LAK on r²SCAN geometries predicts that a Zn atom (bonded to 4 O; to 5 O without the defect; 2.16 Å from the defect) at an O vacancy (charge +2; the missing O was bonded to 1 Ga and 2 Zn; nearest metals Zn at 2.2 Å, Ga at 2.5 Å, Zn at 2.8 Å, Ga at 3.1 Å and Ga at 3.5 Å) in InGaZnO4 in the amorphous state (remark: such values missed their lab check; a learned potential made the glass) has a ⁶⁷Zn quadrupole coupling constant (C_Q) of 15.1 MHz.